crystal & space group & functional & remark & formation enthalpy [eV/atom] & lab value \\
\hline
TaNbP2 & P-6m2 & PBE & - & -0.99 & - \\
SrCdF4 & P4/mmm & PBEsol & - & -3.04 & - \\
TiTa2Si6 & C222 & PET-OMat-S (machine-learned potential) & - & -0.49 & - \\
TiGa3N4 & Pm-3m & WC & doubtful: it includes the strain energy of another functional's geometry & -0.47 & - \\
SiC & P63/mmc & r²SCAN & doubtful: it includes the strain energy of another functional's geometry & 0.50 & SiC (cubic, beta, F-43m): formation enthalpy -65.3 kJ/mol, or -0.338 eV/atom (298.15 K) \\
W2In2PC & Amm2 & PBE & doubtful: it includes the strain energy of another functional's geometry & 0.25 & - \\
InS & Fm-3m & r²SCAN & - & -0.56 & InS (Pnnm): formation enthalpy -33 kcal/mol (298 K) \\
TiSiO4 & F-43m & PBEsol & - & -2.96 & - \\
HfZr5N6 & P-6m2 & PET-MAD-S 1.6 (machine-learned potential) & - & -1.97 & - \\
LiBiZr2O6 & C2/m & r²SCAN & doubtful: it includes the strain energy of another functional's geometry & -2.72 & - \\
SnV4Ge5 & Imm2 & PET-OMat-S (machine-learned potential) & - & 0.13 & - \\
CsK2 & P6_3/mmc & PBE & doubtful: it includes the strain energy of another functional's geometry & 0.02 & - \\
Gd2IrZn3 & P63/mmc & PBE+U & - & -0.48 & - \\
AlN & P63/mmc & WC & doubtful: it includes the strain energy of another functional's geometry & -1.26 & AlN (hexagonal, P63mc): formation enthalpy -318 kJ/mol (298 K) \\
CaHfH6 & C2/m & PET-MAD-S 1.6 (machine-learned potential) & - & -0.37 & - \\
AlB5P6 & Amm2 & LDA & doubtful: it includes the strain energy of another functional's geometry & 0.19 & - \\
Cs2HgSe & Fm-3m & PBEsol & - & -0.77 & - \\
Ba2LaAu3O7 & Pmmm & LAK & doubtful: it includes the strain energy of another functional's geometry & -1.74 & - \\
Sc4C2Ge & R3m & rev-vdW-DF2 & - & -0.29 & - \\
NaLiHgTe2 & P-4m2 & PBE+D3(BJ) & - & -0.49 & - \\
NiCuIn & P3m1 & r²SCAN & doubtful: it includes the strain energy of another functional's geometry & -0.02 & - \\
Ga2AlAs3 & P3m1 & PBE+D3 & - & -0.40 & - \\
GaInO3 & R32 & PBE & doubtful: it includes the strain energy of another functional's geometry & -1.63 & - \\
Pb2OF2 & Cmmm & SevenNet-l3i5 (machine-learned potential) & - & -1.74 & - \\